Computed values

- amorphous indium gallium zinc oxide with an atomic ratio of In:Ga:Zn = 1:2:1, O atom (bonded to 1 In, 1 Ga and 1 Zn at 1.80 to 2.06 Å), defect-free quenched configuration #5: DFT (r2SCAN) (remark: such values missed their lab check; a learned potential made the glass) C_Q(¹⁷O) 4.83 MHz, quadrupolar asymmetry parameter η_Q 0.39
- amorphous oxide of In and Ga in the atomic ratio 1:1, O atom (bonded to 1 In and 2 Ga; 2.60 Å from the defect) at an O vacancy with one H 4.3 Å away (charge -1; as H on metal; the missing O was bonded to 1 In and 2 Ga; the metals nearest to the vacant site are Ga at 1.6 Å, Ga at 1.7 Å, In at 1.8 Å, Ga at 2.7 Å and Ga at 4.2 Å): HSE06 on r²SCAN geometries (remark: such values missed their lab check; a learned potential made the glass; metals trap two of the electrons, and in HSE06 such forms are almost never as stable as charge +1) C_Q(¹⁷O) 4.77 MHz
- amorphous oxide of In and Ga in the atomic ratio 1:2, O atom (bonded to 2 In and 2 Ga; 3.61 Å from the defect) at interstitial H (charge +1; as a hydroxyl; nearest metals Ga at 2.5 Å, In at 2.6 Å, Ga at 2.6 Å, In at 2.7 Å and In at 2.9 Å): LAK on r²SCAN geometries (remark: such values missed their lab check; a learned potential made the glass) C_Q(¹⁷O) 3.48 MHz
- amorphous Ga2O3, O atom (bonded to 3 Ga; 3.93 Å from the defect) at an O vacancy (charge 0; the missing O was bonded to 3 Ga; nearest metals Ga at 1.4 Å, Ga at 1.6 Å, Ga at 2.3 Å, Ga at 3.1 Å and Ga at 3.6 Å): DFT (r2SCAN) (remark: such values missed their lab check; a learned potential made the glass) C_Q(¹⁷O) 5.45 MHz, quadrupolar asymmetry parameter η_Q 0.70